- monoclinic HfO$_2$ (P2$_1$/c, monoclinic), substitutional Si impurity at the Hf site neighboring a substitutional Ta impurity at the Hf site (SiHf–TaHf), charge +1, C1 symmetry, local vibrational mode: the highest of 2, mainly a stretch of O-Si: RPBE at r2SCAN's lattice (remark: its lab check passed, but had no case like this) harmonic wavenumber ν̃ 928 1/cm